FrMgI<sub>3</sub> (P6<sub>3</sub>/mmc)
functional: r2SCAN meta-GGA
volume: 42.8 Å³ per atom

TaGa (Cmcm)
functional: DFT (PBEsol)
volume: 16.0 Å³ per atom